We ran DFT-PBE on the Fe (1 1 1) surface (Fm-3m) (t$_{film}$ = 7.9 Å) (remark: doubtful) and found that its DOS near E$_F$ (about ±0.2 eV) is 2.300 states/eV per atom.
We ran DFT-r2SCAN on the (001) surface of RuCoSi2 (P21) (9.1 Å film) and found that its DOS near E$_F$ (about ±0.2 eV) is 0.413 states/eV per atom.
We ran DFT-r2SCAN on the Al1 Nb1 Ru2 (1 1 0) surface (Fm-3m) (t$_{film}$ = 8.6 Å) and found that its DOS near E$_F$ (about ±0.2 eV) is 0.491 states/eV per atom.
When the (10-11) surface of Pd2Cu3 (R-3m) (4.7 Å film) is calculated with DFT-PBE, the DOS near E$_F$ (about ±0.2 eV) is 0.830 states/eV per atom.
We ran DFT-PBE on a (101)-oriented film of Co1 Sn2 (t ≈ 8 Å, outermost Sn atoms replaced with Bi) and found that its DOS near E$_F$ (about ±0.2 eV) is 0.817 states/eV per atom.
We ran DFT-PBEsol on the Fe1 Zr2 (1 0 1) surface (I4/mcm) (t$_{film}$ = 4.2 Å) and found that its DOS near E$_F$ (about ±0.2 eV) is 1.252 states/eV per atom.
When a (100)-oriented film of Ni1 Si2 Ti1 (roughly 8 angstroms thick, using the ordered phase's crystallographic axes, outermost titanium atoms replaced by tantalum) is calculated with DFT-PBEsol, the DOS near E$_F$ (about ±0.2 eV) is 0.508 states/eV per atom.
When the (11-20) surface of SrAlGe (P-6m2) (4.3 Å film) is calculated with DFT-PBE, the DOS near E$_F$ (about ±0.2 eV) is 0.990 states/eV per atom.
We ran r2SCAN+rVV10 on CoNiF4 (Cmmm) and found that its DOS near E$_F$ (about ±0.2 eV) is 0.842 states/eV per atom, its spin polarization around the Fermi energy is -100 % and its maximum local spin moment is 2.768 Bohr magnetons.
We ran DFT-PBEsol on the C2 Mo1 Si1 (11-20) surface (P3m1) (t$_{film}$ = 7.7 Å) and found that its DOS near E$_F$ (about ±0.2 eV) is 0.478 states/eV per atom.
When C1 Cr2 N1 (P-3m1) is calculated with DFT-PBEsol, the DOS near E$_F$ (about ±0.2 eV) is 0.944 states/eV per atom, the spin polarization around the Fermi energy is 26.66 % and the maximum local spin moment is 0.403 Bohr magnetons.
We ran PBE+D3(BJ) on a sheet of ZrTe2 (P-3m1) (1 layer) and found that its DOS near E$_F$ (about ±0.2 eV) is 0.346 states/eV per atom.
We ran DFT-r2SCAN on the Mo2 Ta2 W1 (0 1 0) surface (Fmmm) (t$_{film}$ = 4.6 Å) and found that its DOS near E$_F$ (about ±0.2 eV) is 1.112 states/eV per atom.
When a (0001)-oriented film of Ru (t ≈ 9 Å, outermost Ru atoms replaced with Mo) is calculated with DFT-PBEsol, the DOS near E$_F$ (about ±0.2 eV) is 0.889 states/eV per atom.
When the (110) surface of NbNiSi (F-43m) (9.8 Å film) is calculated with PBE+rVV10L, the DOS near E$_F$ (about ±0.2 eV) is 0.421 states/eV per atom.
When an ultrathin sheet of ordered Zr$_{0.5}$Ti$_{0.5}$Se$_2$ (P2/m) (N = 3 layers) is calculated with DFT-r2SCAN (remark: doubtful), the DOS near E$_F$ (about ±0.2 eV) is 0.107 states/eV per atom.
When an ultrathin sheet of S2 V1 (P-3m1) (N = 4 layers) is calculated with rSCAN, the DOS near E$_F$ (about ±0.2 eV) is 0.681 states/eV per atom.
When the C2 Ta1 Zr1 (10-10) surface (R-3m) (t$_{film}$ = 5.6 Å) is calculated with DFT-PBEsol, the DOS near E$_F$ (about ±0.2 eV) is 0.550 states/eV per atom.
When the (010) surface of VCo2NiSi2 (P21/m) (5.3 Å film) is calculated with DFT-PBE, the DOS near E$_F$ (about ±0.2 eV) is 1.000 states/eV per atom.
When the WC-type TaN (11-20) surface (t$_{film}$ = 10.2 Å) is calculated with DFT-PBE, the DOS near E$_F$ (about ±0.2 eV) is 0.418 states/eV per atom.
When the fcc Ag (1 1 1) surface (t$_{film}$ = 11.7 Å) is calculated with PBE+D3(BJ), the DOS near E$_F$ (about ±0.2 eV) is 0.280 states/eV per atom.
When the Co (1 1 1) surface (Fd-3m) (t$_{film}$ = 9.4 Å) is calculated with DFT-PBE, the DOS near E$_F$ (about ±0.2 eV) is 1.226 states/eV per atom, the spin polarization around the Fermi energy is -73.61 % and the maximum local spin moment is 1.842 Bohr magnetons.
We ran DFT-PBE on FeB-type MnB (Pnma) and found that its DOS near E$_F$ (about ±0.2 eV) is 0.494 states/eV per atom, its spin polarization around the Fermi energy is 27.96 % and its maximum local spin moment is 1.937 Bohr magnetons.
We ran DFT-PBEsol on the (001) surface of HfNi4As2 (P42/mnm) (9.4 Å film) and found that its DOS near E$_F$ (about ±0.2 eV) is 0.814 states/eV per atom.
We ran WC on the (10-10) surface of ZrTi2 (P6/mmm) (16.1 Å film) and found that its DOS near E$_F$ (about ±0.2 eV) is 1.343 states/eV per atom.
When the (111) surface of Pd (Fm-3m) (15.9 Å film) is calculated with DFT-r2SCAN, the DOS near E$_F$ (about ±0.2 eV) is 2.051 states/eV per atom.
When the marcasite FeTe$_2$ (0 1 0) surface (t$_{film}$ = 18.5 Å) is calculated with DFT-PBE (remark: doubtful), the DOS near E$_F$ (about ±0.2 eV) is 0.567 states/eV per atom.
When the Ag3 Ge1 (11-20) surface (P-6m2) (t$_{film}$ = 8.6 Å) is calculated with DFT (LDA) (remark: doubtful), the DOS near E$_F$ (about ±0.2 eV) is 0.346 states/eV per atom.
When Sb1 Sn1 (Pmna) is calculated with DFT-PBE, the DOS near E$_F$ (about ±0.2 eV) is 0.504 states/eV per atom.
We ran DFT-PBE on the rock-salt LuBi (0 0 1) surface (Fm-3m) (t$_{film}$ = 12.5 Å) and found that its DOS near E$_F$ (about ±0.2 eV) is 0.130 states/eV per atom.
When the Fe1 Mn1 Ni1 (11-20) surface (P3m1) (t$_{film}$ = 4.9 Å) is calculated with DFT-PBE (remark: doubtful), the DOS near E$_F$ (about ±0.2 eV) is 1.714 states/eV per atom.
When the Hf1 Ni1 Si4 (11-20) surface (R-3m) (t$_{film}$ = 7.3 Å) is calculated with DFT-PBEsol, the DOS near E$_F$ (about ±0.2 eV) is 0.439 states/eV per atom.